Simulation summary

Q: What does HISS give for N on Si's site near the interface of Al2O3 on Si(001) (3.5 Å into the Si from interface 1, the upper (001) face of Si against Al2O3) (remark: one site in one model; includes a wider rearrangement of the stack; the same calculation in HSE06 missed its lab check)?
A: The Fermi energy relative to the Si VBM at which charge states +1 and 0 are equally stable is 0.67 eV.

Task: estimate the r2SCAN result for near-interfacial nitrogen vacancy in the Si$_{3}$N$_{4}$/Si(001) system (layer: amorphous Si$_{3}$N$_{4}$, distance from interface 2: 4.3 Å, bonded atoms: 3 Si) (remark: one site in one model; one charge is only metastable; the same calculation in HSE06 missed its lab check).
Answer: Fermi energy relative to the Si VBM at which charge states 0 and -1 are equally stable 1.19 eV

Q: What does r2SCAN give for H_i in the interfacial region of SiO$_{2}$ on Si(110) (distance to interface 2 = 5.2 Å, in a-SiO$_{2}$, CN(O) = 1 at q = +1, CN(Si) = 1 at q = -1) (remark: one site in one model; a metastable level in HSE06; a lower state of another sort isn't counted; the same calculation in HSE06 missed its lab check)?
A: The Fermi energy relative to the Si VBM at which charge states 0 and -1 are equally stable is 0.35 eV.

Q: What does HISS give for near-interfacial oxygen vacancy in the HfO$_{2}$/Si(001) system (defect 5.3 Å deep in amorphous HfO$_{2}$ from its interface (no. 1) with the top surface of (001)-oriented Si, at a site bound to 3 Hf) (remark: one site in one model; one charge is only metastable; the glass itself may hold the carrier; the same calculation in HSE06 missed its lab check)?
A: The Fermi energy relative to the Si VBM at which charge states +1 and 0 are equally stable is 1.92 eV.